AgGa2NaS4 (I-42m) / r2SCAN+D3(BJ) (remark: doubtful) / hole effective mass m_h* harmonically averaged over directions 1.091 m_e
ordered Rb0.5Cs0.5ZnAs0.5P0.5 (C2/m) / r2SCAN / hole effective mass m_h* harmonically averaged over directions 0.180 m_e / Γ-point frequency of the computational cell's topmost phonon branch 319.4 cm-1 / alloy formation enthalpy from the P-3m1 parent compounds RbCsZn2P2 and RbCsZn2As2 1.810 meV/atom